Computed values

With DFT (r2SCAN), we obtain for cubic MnRe2V in Fm-3m, cubic a maximum local magnetic moment of 2.82 μ_B, a μ_0M of 0.47 T, a magnitude of the spin polarisation of the Fermi-level density of states of 44 % and an energy of the lowest non-ferromagnetic order relative to the ferromagnetic state of 34 meV per magnetic atom.